Computed values

Task: estimate the Boltzmann equation in r²SCAN+rVV10, with Cd's mass set to 200.6 result for Cd₃ZnTe₄ in I-42m, #121 (temperature: 300, mass of: Cd, mass: 200.6).
Answer: κl,avg (300 K, BTE, r2SCAN, mass of one element modified) 3.35 W/mK, largest eigenvalue of κ_lat (r2SCAN, phonon BTE, T = 300 K, one element's mass altered) 3.47 W/mK, smallest principal component of the lattice thermal conductivity tensor at 300 K from the Boltzmann transport equation with r²SCAN and a modified mass for one element 3.11 W/mK, κ_lat anisotropy ratio (max/min) at 300 K from the r2SCAN phonon BTE with mass substitution on a single element 1.12, isotopically pure average lattice thermal conductivity at 300 K (r2SCAN, BTE, one element's mass changed) 3.38 W/mK and average phonon linewidth-to-frequency ratio at 300 K from the r2SCAN Boltzmann transport equation with the mass of one element modified 2.54 %

Q: What does Boltzmann equation in r²SCAN, with Zn's mass set to 24.3 give for Zn₂SeS in P-4m2, #115 (temperature: 300, mass of: Zn, mass: 24.3)?
A: The κl,avg (300 K, BTE, r2SCAN, mass of one element modified) is 24.15 W/mK, the largest eigenvalue of κ_lat (r2SCAN, phonon BTE, T = 300 K, one element's mass altered) is 25.51 W/mK, the smallest principal component of the lattice thermal conductivity tensor at 300 K from the Boltzmann transport equation with r²SCAN and a modified mass for one element is 21.42 W/mK, the κ_lat anisotropy ratio (max/min) at 300 K from the r2SCAN phonon BTE with mass substitution on a single element is 1.19, the isotopically pure average lattice thermal conductivity at 300 K (r2SCAN, BTE, one element's mass changed) is 25.68 W/mK and the average phonon linewidth-to-frequency ratio at 300 K from the r2SCAN Boltzmann transport equation with the mass of one element modified is 0.76 %.

Task: estimate the Boltzmann equation in r²SCAN+rVV10, with Li's mass set to 107.9 result for chalcopyrite LiGaTe₂ (temperature: 300, mass of: Li, mass: 107.9).
Answer: κl,avg (300 K, BTE, r2SCAN, mass of one element modified) 2.67 W/mK, largest eigenvalue of κ_lat (r2SCAN, phonon BTE, T = 300 K, one element's mass altered) 3.03 W/mK, smallest principal component of the lattice thermal conductivity tensor at 300 K from the Boltzmann transport equation with r²SCAN and a modified mass for one element 2.49 W/mK, κ_lat anisotropy ratio (max/min) at 300 K from the r2SCAN phonon BTE with mass substitution on a single element 1.21, isotopically pure average lattice thermal conductivity at 300 K (r2SCAN, BTE, one element's mass changed) 2.73 W/mK and average phonon linewidth-to-frequency ratio at 300 K from the r2SCAN Boltzmann transport equation with the mass of one element modified 1.54 %

Q: What does Boltzmann equation in r²SCAN, with Ca's mass set to 207.2 give for CaPbTe₂ in R-3m, #166 (temperature: 300, mass of: Ca, mass: 207.2)?
A: The κl,avg (300 K, BTE, r2SCAN, mass of one element modified) is 1.77 W/mK, the largest eigenvalue of κ_lat (r2SCAN, phonon BTE, T = 300 K, one element's mass altered) is 1.85 W/mK, the smallest principal component of the lattice thermal conductivity tensor at 300 K from the Boltzmann transport equation with r²SCAN and a modified mass for one element is 1.73 W/mK, the κ_lat anisotropy ratio (max/min) at 300 K from the r2SCAN phonon BTE with mass substitution on a single element is 1.07, the isotopically pure average lattice thermal conductivity at 300 K (r2SCAN, BTE, one element's mass changed) is 1.78 W/mK and the average phonon linewidth-to-frequency ratio at 300 K from the r2SCAN Boltzmann transport equation with the mass of one element modified is 3.33 %.

Q: What does Boltzmann equation in r²SCAN+rVV10, with Sb's mass set to 31 give for Zn₂Sn₂SbP₃ in C2, #5 (temperature: 300, mass of: Sb, mass: 31.0)?
A: The κl,avg (300 K, BTE, r2SCAN, mass of one element modified) is 27.77 W/mK, the largest eigenvalue of κ_lat (r2SCAN, phonon BTE, T = 300 K, one element's mass altered) is 29.27 W/mK, the smallest principal component of the lattice thermal conductivity tensor at 300 K from the Boltzmann transport equation with r²SCAN and a modified mass for one element is 26.05 W/mK, the κ_lat anisotropy ratio (max/min) at 300 K from the r2SCAN phonon BTE with mass substitution on a single element is 1.12, the isotopically pure average lattice thermal conductivity at 300 K (r2SCAN, BTE, one element's mass changed) is 31.05 W/mK and the average phonon linewidth-to-frequency ratio at 300 K from the r2SCAN Boltzmann transport equation with the mass of one element modified is 0.41 %.

Task: estimate the Boltzmann equation in r²SCAN, with Al's mass set to 72.6 result for Al₆Ge₅ in R-3c, #167 (temperature: 300, mass of: Al, mass: 72.6).
Answer: κl,avg (300 K, BTE, r2SCAN, mass of one element modified) 4.21 W/mK, largest eigenvalue of κ_lat (r2SCAN, phonon BTE, T = 300 K, one element's mass altered) 4.51 W/mK, smallest principal component of the lattice thermal conductivity tensor at 300 K from the Boltzmann transport equation with r²SCAN and a modified mass for one element 4.06 W/mK, κ_lat anisotropy ratio (max/min) at 300 K from the r2SCAN phonon BTE with mass substitution on a single element 1.11, isotopically pure average lattice thermal conductivity at 300 K (r2SCAN, BTE, one element's mass changed) 4.23 W/mK and average phonon linewidth-to-frequency ratio at 300 K from the r2SCAN Boltzmann transport equation with the mass of one element modified 2.80 %

Task: estimate the Boltzmann equation in r²SCAN, with In's mass set to 45 result for In₂TiO₅ in Pnma, #62 (temperature: 300, grain: 20, mass of: In, mass: 45.0).
Answer: κl,avg (300 K, BTE, r2SCAN, mass of one element modified) 6.08 W/mK, largest eigenvalue of κ_lat (r2SCAN, phonon BTE, T = 300 K, one element's mass altered) 7.18 W/mK, smallest principal component of the lattice thermal conductivity tensor at 300 K from the Boltzmann transport equation with r²SCAN and a modified mass for one element 5.38 W/mK, κ_lat anisotropy ratio (max/min) at 300 K from the r2SCAN phonon BTE with mass substitution on a single element 1.33, isotopically pure average lattice thermal conductivity at 300 K (r2SCAN, BTE, one element's mass changed) 6.10 W/mK and average phonon linewidth-to-frequency ratio at 300 K from the r2SCAN Boltzmann transport equation with the mass of one element modified 3.22 %

Q: What does Boltzmann equation in r²SCAN, with Ba's mass set to 87.6 give for BaLaCuS₃ in Pnma, #62 (temperature: 300, mass of: Ba, mass: 87.6)?
A: The κl,avg (300 K, BTE, r2SCAN, mass of one element modified) is 2.00 W/mK, the largest eigenvalue of κ_lat (r2SCAN, phonon BTE, T = 300 K, one element's mass altered) is 2.33 W/mK, the smallest principal component of the lattice thermal conductivity tensor at 300 K from the Boltzmann transport equation with r²SCAN and a modified mass for one element is 1.71 W/mK, the κ_lat anisotropy ratio (max/min) at 300 K from the r2SCAN phonon BTE with mass substitution on a single element is 1.37, the isotopically pure average lattice thermal conductivity at 300 K (r2SCAN, BTE, one element's mass changed) is 2.01 W/mK and the average phonon linewidth-to-frequency ratio at 300 K from the r2SCAN Boltzmann transport equation with the mass of one element modified is 3.68 %.

Q: What does Boltzmann equation in r²SCAN, with S's mass set to 16 give for olivine-type Mg2SiS4 in Pnma (temperature: 300, mass of: S, mass: 16.0)?
A: The κl,avg (300 K, BTE, r2SCAN, mass of one element modified) is 5.59 W/mK, the largest eigenvalue of κ_lat (r2SCAN, phonon BTE, T = 300 K, one element's mass altered) is 7.50 W/mK, the smallest principal component of the lattice thermal conductivity tensor at 300 K from the Boltzmann transport equation with r²SCAN and a modified mass for one element is 3.89 W/mK, the κ_lat anisotropy ratio (max/min) at 300 K from the r2SCAN phonon BTE with mass substitution on a single element is 1.93, the isotopically pure average lattice thermal conductivity at 300 K (r2SCAN, BTE, one element's mass changed) is 5.66 W/mK and the average phonon linewidth-to-frequency ratio at 300 K from the r2SCAN Boltzmann transport equation with the mass of one element modified is 1.80 %.

Q: What does Boltzmann equation in r²SCAN, with O's mass set to 1 give for Ag₄Bi₂O₅ in Pnna, #52 (temperature: 300, mass of: O, mass: 1.0)?
A: The κl,avg (300 K, BTE, r2SCAN, mass of one element modified) is 0.95 W/mK, the largest eigenvalue of κ_lat (r2SCAN, phonon BTE, T = 300 K, one element's mass altered) is 1.19 W/mK, the smallest principal component of the lattice thermal conductivity tensor at 300 K from the Boltzmann transport equation with r²SCAN and a modified mass for one element is 0.82 W/mK, the κ_lat anisotropy ratio (max/min) at 300 K from the r2SCAN phonon BTE with mass substitution on a single element is 1.45, the isotopically pure average lattice thermal conductivity at 300 K (r2SCAN, BTE, one element's mass changed) is 0.96 W/mK and the average phonon linewidth-to-frequency ratio at 300 K from the r2SCAN Boltzmann transport equation with the mass of one element modified is 5.57 %.

Task: estimate the Boltzmann equation in r²SCAN, with Sr's mass set to 1 result for SrW₄O₁₂ in Im-3m, #229 (temperature: 300, grain: 20, mass of: Sr, mass: 1.0) (remark: without scattering by electrons; metallic, and in good metals electrons carry most of the heat; the lattice part leaves out scattering by electrons, so may be too high).
Answer: κl,avg (300 K, BTE, r2SCAN, mass of one element modified) 28.91 W/mK, largest eigenvalue of κ_lat (r2SCAN, phonon BTE, T = 300 K, one element's mass altered) 28.91 W/mK, smallest principal component of the lattice thermal conductivity tensor at 300 K from the Boltzmann transport equation with r²SCAN and a modified mass for one element 28.91 W/mK, κ_lat anisotropy ratio (max/min) at 300 K from the r2SCAN phonon BTE with mass substitution on a single element 1.00, isotopically pure average lattice thermal conductivity at 300 K (r2SCAN, BTE, one element's mass changed) 29.07 W/mK and r2SCAN phonon thermal conductivity in the a direction at 300 K from Boltzmann transport theory with one element's mass artificially altered 28.91 W/mK

Q: What does Boltzmann equation in r²SCAN+rVV10, with Ca's mass set to 24.3 give for Ca₂In₂SeS₄ in P-3m1, #164 (temperature: 300, mass of: Ca, mass: 24.3)?
A: The κl,avg (300 K, BTE, r2SCAN, mass of one element modified) is 7.54 W/mK, the largest eigenvalue of κ_lat (r2SCAN, phonon BTE, T = 300 K, one element's mass altered) is 10.24 W/mK, the smallest principal component of the lattice thermal conductivity tensor at 300 K from the Boltzmann transport equation with r²SCAN and a modified mass for one element is 2.14 W/mK, the κ_lat anisotropy ratio (max/min) at 300 K from the r2SCAN phonon BTE with mass substitution on a single element is 4.79, the isotopically pure average lattice thermal conductivity at 300 K (r2SCAN, BTE, one element's mass changed) is 7.62 W/mK and the average phonon linewidth-to-frequency ratio at 300 K from the r2SCAN Boltzmann transport equation with the mass of one element modified is 1.47 %.

Q: What does Boltzmann equation in r²SCAN, with Te's mass set to 79 give for Cu2CdGeTe2S2 in C2 (temperature: 300, mass of: Te, mass: 79.0)?
A: The κl,avg (300 K, BTE, r2SCAN, mass of one element modified) is 3.93 W/mK, the largest eigenvalue of κ_lat (r2SCAN, phonon BTE, T = 300 K, one element's mass altered) is 4.13 W/mK, the smallest principal component of the lattice thermal conductivity tensor at 300 K from the Boltzmann transport equation with r²SCAN and a modified mass for one element is 3.68 W/mK, the κ_lat anisotropy ratio (max/min) at 300 K from the r2SCAN phonon BTE with mass substitution on a single element is 1.12, the isotopically pure average lattice thermal conductivity at 300 K (r2SCAN, BTE, one element's mass changed) is 3.96 W/mK and the average phonon linewidth-to-frequency ratio at 300 K from the r2SCAN Boltzmann transport equation with the mass of one element modified is 3.13 %.

Task: estimate the Boltzmann equation in r²SCAN, with Sr's mass set to 40.1 result for Sr₃GeN₃ in R-3, #148 (temperature: 300, mass of: Sr, mass: 40.1).
Answer: κl,avg (300 K, BTE, r2SCAN, mass of one element modified) 5.59 W/mK, largest eigenvalue of κ_lat (r2SCAN, phonon BTE, T = 300 K, one element's mass altered) 5.76 W/mK, smallest principal component of the lattice thermal conductivity tensor at 300 K from the Boltzmann transport equation with r²SCAN and a modified mass for one element 5.26 W/mK, κ_lat anisotropy ratio (max/min) at 300 K from the r2SCAN phonon BTE with mass substitution on a single element 1.09, isotopically pure average lattice thermal conductivity at 300 K (r2SCAN, BTE, one element's mass changed) 5.63 W/mK and average phonon linewidth-to-frequency ratio at 300 K from the r2SCAN Boltzmann transport equation with the mass of one element modified 1.84 %

Q: What does Boltzmann equation in r²SCAN, with In's mass set to 27 give for InAl(BO₃)₂ in R-3, #148 (temperature: 300, mass of: In, mass: 27.0)?
A: The κl,avg (300 K, BTE, r2SCAN, mass of one element modified) is 29.73 W/mK, the largest eigenvalue of κ_lat (r2SCAN, phonon BTE, T = 300 K, one element's mass altered) is 32.18 W/mK, the smallest principal component of the lattice thermal conductivity tensor at 300 K from the Boltzmann transport equation with r²SCAN and a modified mass for one element is 24.82 W/mK, the κ_lat anisotropy ratio (max/min) at 300 K from the r2SCAN phonon BTE with mass substitution on a single element is 1.30, the isotopically pure average lattice thermal conductivity at 300 K (r2SCAN, BTE, one element's mass changed) is 30.03 W/mK and the average phonon linewidth-to-frequency ratio at 300 K from the r2SCAN Boltzmann transport equation with the mass of one element modified is 0.70 %.

Task: estimate the Boltzmann equation in r²SCAN+rVV10, with Pt's mass set to 58.7 result for NdPtI in P-3m1, #164 (temperature: 300, mass of: Pt, mass: 58.7).
Answer: κl,avg (300 K, BTE, r2SCAN, mass of one element modified) 1.93 W/mK, largest eigenvalue of κ_lat (r2SCAN, phonon BTE, T = 300 K, one element's mass altered) 2.59 W/mK, smallest principal component of the lattice thermal conductivity tensor at 300 K from the Boltzmann transport equation with r²SCAN and a modified mass for one element 0.61 W/mK, κ_lat anisotropy ratio (max/min) at 300 K from the r2SCAN phonon BTE with mass substitution on a single element 4.23, isotopically pure average lattice thermal conductivity at 300 K (r2SCAN, BTE, one element's mass changed) 1.94 W/mK and average phonon linewidth-to-frequency ratio at 300 K from the r2SCAN Boltzmann transport equation with the mass of one element modified 2.60 %

Q: What does Boltzmann equation in r²SCAN, with Ir's mass set to 74.9 give for iridarsenite (IrAs2) in P21/c (temperature: 300, mass of: Ir, mass: 74.9)?
A: The κl,avg (300 K, BTE, r2SCAN, mass of one element modified) is 40.83 W/mK, the largest eigenvalue of κ_lat (r2SCAN, phonon BTE, T = 300 K, one element's mass altered) is 43.88 W/mK, the smallest principal component of the lattice thermal conductivity tensor at 300 K from the Boltzmann transport equation with r²SCAN and a modified mass for one element is 35.85 W/mK, the κ_lat anisotropy ratio (max/min) at 300 K from the r2SCAN phonon BTE with mass substitution on a single element is 1.22, the isotopically pure average lattice thermal conductivity at 300 K (r2SCAN, BTE, one element's mass changed) is 40.91 W/mK and the average phonon linewidth-to-frequency ratio at 300 K from the r2SCAN Boltzmann transport equation with the mass of one element modified is 0.17 %.

Task: estimate the Boltzmann equation in r²SCAN+rVV10, with Al's mass set to 114.8 result for Al₂Te₂Se in Cc, #9 (temperature: 300, mass of: Al, mass: 114.8).
Answer: κl,avg (300 K, BTE, r2SCAN, mass of one element modified) 4.05 W/mK, largest eigenvalue of κ_lat (r2SCAN, phonon BTE, T = 300 K, one element's mass altered) 5.10 W/mK, smallest principal component of the lattice thermal conductivity tensor at 300 K from the Boltzmann transport equation with r²SCAN and a modified mass for one element 3.32 W/mK, κ_lat anisotropy ratio (max/min) at 300 K from the r2SCAN phonon BTE with mass substitution on a single element 1.54, isotopically pure average lattice thermal conductivity at 300 K (r2SCAN, BTE, one element's mass changed) 4.10 W/mK and average phonon linewidth-to-frequency ratio at 300 K from the r2SCAN Boltzmann transport equation with the mass of one element modified 1.03 %

Q: What does Boltzmann equation in r²SCAN, with As's mass set to 31 give for wurtzite GaAs (temperature: 300, mass of: As, mass: 31.0)?
A: The κl,avg (300 K, BTE, r2SCAN, mass of one element modified) is 80.74 W/mK, the largest eigenvalue of κ_lat (r2SCAN, phonon BTE, T = 300 K, one element's mass altered) is 82.80 W/mK, the smallest principal component of the lattice thermal conductivity tensor at 300 K from the Boltzmann transport equation with r²SCAN and a modified mass for one element is 76.64 W/mK, the κ_lat anisotropy ratio (max/min) at 300 K from the r2SCAN phonon BTE with mass substitution on a single element is 1.08, the isotopically pure average lattice thermal conductivity at 300 K (r2SCAN, BTE, one element's mass changed) is 88.58 W/mK and the average phonon linewidth-to-frequency ratio at 300 K from the r2SCAN Boltzmann transport equation with the mass of one element modified is 0.40 %.

Task: estimate the Boltzmann equation in r²SCAN, with Te's mass set to 79 result for Cu2ZnSiTe3S in Cm (temperature: 300, mass of: Te, mass: 79.0).
Answer: κl,avg (300 K, BTE, r2SCAN, mass of one element modified) 5.70 W/mK, largest eigenvalue of κ_lat (r2SCAN, phonon BTE, T = 300 K, one element's mass altered) 5.97 W/mK, smallest principal component of the lattice thermal conductivity tensor at 300 K from the Boltzmann transport equation with r²SCAN and a modified mass for one element 5.39 W/mK, κ_lat anisotropy ratio (max/min) at 300 K from the r2SCAN phonon BTE with mass substitution on a single element 1.11, isotopically pure average lattice thermal conductivity at 300 K (r2SCAN, BTE, one element's mass changed) 5.76 W/mK and average phonon linewidth-to-frequency ratio at 300 K from the r2SCAN Boltzmann transport equation with the mass of one element modified 2.04 %

Task: estimate the Boltzmann equation in r²SCAN+rVV10, with Hg's mass set to 112.4 result for MgHgCd₂Se₄ in I-42m, #121 (temperature: 300, mass of: Hg, mass: 112.4).
Answer: κl,avg (300 K, BTE, r2SCAN, mass of one element modified) 1.69 W/mK, largest eigenvalue of κ_lat (r2SCAN, phonon BTE, T = 300 K, one element's mass altered) 1.71 W/mK, smallest principal component of the lattice thermal conductivity tensor at 300 K from the Boltzmann transport equation with r²SCAN and a modified mass for one element 1.67 W/mK, κ_lat anisotropy ratio (max/min) at 300 K from the r2SCAN phonon BTE with mass substitution on a single element 1.02, isotopically pure average lattice thermal conductivity at 300 K (r2SCAN, BTE, one element's mass changed) 1.70 W/mK and average phonon linewidth-to-frequency ratio at 300 K from the r2SCAN Boltzmann transport equation with the mass of one element modified 3.75 %

Task: estimate the Boltzmann equation in r²SCAN+rVV10, with Zn's mass set to 300 result for ZnInGaSe₄ in I-4, #82 (temperature: 300, mass of: Zn, mass: 300.0).
Answer: κl,avg (300 K, BTE, r2SCAN, mass of one element modified) 4.45 W/mK, largest eigenvalue of κ_lat (r2SCAN, phonon BTE, T = 300 K, one element's mass altered) 4.56 W/mK, smallest principal component of the lattice thermal conductivity tensor at 300 K from the Boltzmann transport equation with r²SCAN and a modified mass for one element 4.24 W/mK, κ_lat anisotropy ratio (max/min) at 300 K from the r2SCAN phonon BTE with mass substitution on a single element 1.08, isotopically pure average lattice thermal conductivity at 300 K (r2SCAN, BTE, one element's mass changed) 4.71 W/mK and average phonon linewidth-to-frequency ratio at 300 K from the r2SCAN Boltzmann transport equation with the mass of one element modified 0.97 %

Q: What does Boltzmann equation in r²SCAN, with Sc's mass set to 138.9 give for Sc₂TiO₅ in Cmc2₁, #36 (temperature: 300, mass of: Sc, mass: 138.9)?
A: The κl,avg (300 K, BTE, r2SCAN, mass of one element modified) is 7.59 W/mK, the largest eigenvalue of κ_lat (r2SCAN, phonon BTE, T = 300 K, one element's mass altered) is 8.72 W/mK, the smallest principal component of the lattice thermal conductivity tensor at 300 K from the Boltzmann transport equation with r²SCAN and a modified mass for one element is 5.81 W/mK, the κ_lat anisotropy ratio (max/min) at 300 K from the r2SCAN phonon BTE with mass substitution on a single element is 1.50, the isotopically pure average lattice thermal conductivity at 300 K (r2SCAN, BTE, one element's mass changed) is 7.59 W/mK and the average phonon linewidth-to-frequency ratio at 300 K from the r2SCAN Boltzmann transport equation with the mass of one element modified is 2.46 %.

Q: What does Boltzmann equation in r²SCAN, with Rh's mass set to 40 give for Rh₂O₃(II) (temperature: 300, grain: 20, mass of: Rh, mass: 40.0)?
A: The κl,avg (300 K, BTE, r2SCAN, mass of one element modified) is 56.56 W/mK, the largest eigenvalue of κ_lat (r2SCAN, phonon BTE, T = 300 K, one element's mass altered) is 60.07 W/mK, the smallest principal component of the lattice thermal conductivity tensor at 300 K from the Boltzmann transport equation with r²SCAN and a modified mass for one element is 50.59 W/mK, the κ_lat anisotropy ratio (max/min) at 300 K from the r2SCAN phonon BTE with mass substitution on a single element is 1.19, the isotopically pure average lattice thermal conductivity at 300 K (r2SCAN, BTE, one element's mass changed) is 56.80 W/mK and the average phonon linewidth-to-frequency ratio at 300 K from the r2SCAN Boltzmann transport equation with the mass of one element modified is 0.30 %.

Task: estimate the Boltzmann equation in r²SCAN, with Si's mass set to 72.6 result for FeSi-type RuSi in P213 (temperature: 300, grain: 50, mass of: Si, mass: 72.6).
Answer: κl,avg (300 K, BTE, r2SCAN, mass of one element modified) 11.23 W/mK, largest eigenvalue of κ_lat (r2SCAN, phonon BTE, T = 300 K, one element's mass altered) 11.23 W/mK, smallest principal component of the lattice thermal conductivity tensor at 300 K from the Boltzmann transport equation with r²SCAN and a modified mass for one element 11.23 W/mK, κ_lat anisotropy ratio (max/min) at 300 K from the r2SCAN phonon BTE with mass substitution on a single element 1.00, isotopically pure average lattice thermal conductivity at 300 K (r2SCAN, BTE, one element's mass changed) 11.73 W/mK and average phonon linewidth-to-frequency ratio at 300 K from the r2SCAN Boltzmann transport equation with the mass of one element modified 0.54 %

Q: What does Boltzmann equation in r²SCAN+rVV10, with Al's mass set to 69.7 give for Bi₄Al₂S₉ in P-3c1, #165 (temperature: 300, mass of: Al, mass: 69.7)?
A: The κl,avg (300 K, BTE, r2SCAN, mass of one element modified) is 1.17 W/mK, the largest eigenvalue of κ_lat (r2SCAN, phonon BTE, T = 300 K, one element's mass altered) is 1.29 W/mK, the smallest principal component of the lattice thermal conductivity tensor at 300 K from the Boltzmann transport equation with r²SCAN and a modified mass for one element is 1.11 W/mK, the κ_lat anisotropy ratio (max/min) at 300 K from the r2SCAN phonon BTE with mass substitution on a single element is 1.17, the isotopically pure average lattice thermal conductivity at 300 K (r2SCAN, BTE, one element's mass changed) is 1.18 W/mK and the average phonon linewidth-to-frequency ratio at 300 K from the r2SCAN Boltzmann transport equation with the mass of one element modified is 4.37 %.

Q: What does Boltzmann equation in r²SCAN, with Co's mass set to 236 give for CoPt₃O₆ in Cmmm, #65 (temperature: 300, mass of: Co, mass: 236.0) (remark: without scattering by spins)?
A: The κl,avg (300 K, BTE, r2SCAN, mass of one element modified) is 16.43 W/mK, the largest eigenvalue of κ_lat (r2SCAN, phonon BTE, T = 300 K, one element's mass altered) is 23.53 W/mK, the smallest principal component of the lattice thermal conductivity tensor at 300 K from the Boltzmann transport equation with r²SCAN and a modified mass for one element is 11.47 W/mK, the κ_lat anisotropy ratio (max/min) at 300 K from the r2SCAN phonon BTE with mass substitution on a single element is 2.05, the isotopically pure average lattice thermal conductivity at 300 K (r2SCAN, BTE, one element's mass changed) is 16.59 W/mK and the r2SCAN phonon thermal conductivity in the a direction at 300 K from Boltzmann transport theory with one element's mass artificially altered is 14.28 W/mK.

Task: estimate the Boltzmann equation in r²SCAN, with Ba's mass set to 40.1 result for BaLu₂O₄ in Pnma, #62 (temperature: 300, grain: 20, mass of: Ba, mass: 40.1).
Answer: κl,avg (300 K, BTE, r2SCAN, mass of one element modified) 7.08 W/mK, largest eigenvalue of κ_lat (r2SCAN, phonon BTE, T = 300 K, one element's mass altered) 11.69 W/mK, smallest principal component of the lattice thermal conductivity tensor at 300 K from the Boltzmann transport equation with r²SCAN and a modified mass for one element 4.28 W/mK, κ_lat anisotropy ratio (max/min) at 300 K from the r2SCAN phonon BTE with mass substitution on a single element 2.73, isotopically pure average lattice thermal conductivity at 300 K (r2SCAN, BTE, one element's mass changed) 7.09 W/mK and average phonon linewidth-to-frequency ratio at 300 K from the r2SCAN Boltzmann transport equation with the mass of one element modified 2.00 %

Task: estimate the Boltzmann equation in r²SCAN, with Mg's mass set to 65.4 result for MgAl₂GeN₄ in I-42m, #121 (temperature: 300, mass of: Mg, mass: 65.4).
Answer: κl,avg (300 K, BTE, r2SCAN, mass of one element modified) 81.70 W/mK, largest eigenvalue of κ_lat (r2SCAN, phonon BTE, T = 300 K, one element's mass altered) 85.52 W/mK, smallest principal component of the lattice thermal conductivity tensor at 300 K from the Boltzmann transport equation with r²SCAN and a modified mass for one element 74.07 W/mK, κ_lat anisotropy ratio (max/min) at 300 K from the r2SCAN phonon BTE with mass substitution on a single element 1.15, isotopically pure average lattice thermal conductivity at 300 K (r2SCAN, BTE, one element's mass changed) 92.58 W/mK and average phonon linewidth-to-frequency ratio at 300 K from the r2SCAN Boltzmann transport equation with the mass of one element modified 0.30 %

Q: What does Boltzmann equation in r²SCAN, with Ti's mass set to 163.6 give for lithium niobate-type MgTiO₃ (temperature: 300, mass of: Ti, mass: 163.6)?
A: The κl,avg (300 K, BTE, r2SCAN, mass of one element modified) is 10.81 W/mK, the largest eigenvalue of κ_lat (r2SCAN, phonon BTE, T = 300 K, one element's mass altered) is 11.60 W/mK, the smallest principal component of the lattice thermal conductivity tensor at 300 K from the Boltzmann transport equation with r²SCAN and a modified mass for one element is 10.42 W/mK, the κ_lat anisotropy ratio (max/min) at 300 K from the r2SCAN phonon BTE with mass substitution on a single element is 1.11, the isotopically pure average lattice thermal conductivity at 300 K (r2SCAN, BTE, one element's mass changed) is 11.04 W/mK and the average phonon linewidth-to-frequency ratio at 300 K from the r2SCAN Boltzmann transport equation with the mass of one element modified is 1.45 %.

Q: What does Boltzmann equation in r²SCAN+rVV10, with Cd's mass set to 24.3 give for chalcopyrite CdSnP2 in I-42d (temperature: 300, mass of: Cd, mass: 24.3)?
A: The κl,avg (300 K, BTE, r2SCAN, mass of one element modified) is 19.12 W/mK, the largest eigenvalue of κ_lat (r2SCAN, phonon BTE, T = 300 K, one element's mass altered) is 19.82 W/mK, the smallest principal component of the lattice thermal conductivity tensor at 300 K from the Boltzmann transport equation with r²SCAN and a modified mass for one element is 18.77 W/mK, the κ_lat anisotropy ratio (max/min) at 300 K from the r2SCAN phonon BTE with mass substitution on a single element is 1.06, the isotopically pure average lattice thermal conductivity at 300 K (r2SCAN, BTE, one element's mass changed) is 20.33 W/mK and the average phonon linewidth-to-frequency ratio at 300 K from the r2SCAN Boltzmann transport equation with the mass of one element modified is 1.00 %.

Q: What does Boltzmann equation in r²SCAN, with In's mass set to 69.7 give for CuAu-I ordered InGaAs2 in P-4m2 (temperature: 300, mass of: In, mass: 69.7)?
A: The κl,avg (300 K, BTE, r2SCAN, mass of one element modified) is 26.35 W/mK, the largest eigenvalue of κ_lat (r2SCAN, phonon BTE, T = 300 K, one element's mass altered) is 27.24 W/mK, the smallest principal component of the lattice thermal conductivity tensor at 300 K from the Boltzmann transport equation with r²SCAN and a modified mass for one element is 24.58 W/mK, the κ_lat anisotropy ratio (max/min) at 300 K from the r2SCAN phonon BTE with mass substitution on a single element is 1.11, the isotopically pure average lattice thermal conductivity at 300 K (r2SCAN, BTE, one element's mass changed) is 26.57 W/mK and the average phonon linewidth-to-frequency ratio at 300 K from the r2SCAN Boltzmann transport equation with the mass of one element modified is 0.66 %.